First-principles data

compound; symmetry; method; result
K2Co2S3O12; No. 4; r2SCAN+U; "density ρ 3.27 g/cm^3; decomposition energy (negative if stable) -5 meV/atom"
BeZnCd2S4; No. 82; r2SCAN+rVV10; "density ρ 4.36 g/cm^3; decomposition energy (negative if stable) 20 meV/atom; cohesive energy (E_coh) 3.49 eV atom⁻¹"
Al2PtLi; No. 225; r2SCAN meta-GGA; "density ρ 7.69 g/cm^3; decomposition energy (negative if stable) -12 meV/atom; cohesive energy (E_coh) 4.50 eV atom⁻¹; N(EF) 0.23 per eV per atom"
PtNiMg2Sr8; No. 44; r2SCAN meta-GGA; "density ρ 3.73 g/cm^3; decomposition energy (negative if stable) 72 meV/atom; cohesive energy (E_coh) 2.52 eV atom⁻¹; N(EF) 0.74 per eV per atom"